DFT results

A Se substitutional on S in RbCrS2O8 (P-3) (substitution level 1/6) was studied in DFT-HSE06, where its cell parameter a equals 4.858 Å, its length of lattice vector c equals 8.606 Å, its average of the 4 shortest interatomic distances from the doping site equals 1.633 Å and its ΔV_atom/V_atom equals 1.755 %.
Within DFT-r2SCAN, a Ga substitutional on Zn in Ca5ZnO6 (C2/m) (substitution level 1/4) is found to have a cell parameter a of 5.784 Å, a lattice constant b of 10.03 Å, a length of lattice vector c of 5.776 Å, an average of the 6 shortest interatomic distances from the doping site of 2.367 Å and a ΔV_atom/V_atom of 0.818 %.
Within DFT-r2SCAN, La3Pd4Ge4 (C2/m) is found to have a cell parameter a of 6.111 Å, a lattice constant b of 25.16 Å and a length of lattice vector c of 4.258 Å.
Within DFT-PBEsol, a Ge substitutional on Ga in Mn3Ga (P2_1/m) (substitution level 1/8) (remark: doubtful) is found to have a cell parameter a of 5.040 Å, a lattice constant b of 4.146 Å, a length of lattice vector c of 5.231 Å, an average of the 12 shortest interatomic distances from the doping site of 2.557 Å and a ΔV_atom/V_atom of 0.021 %.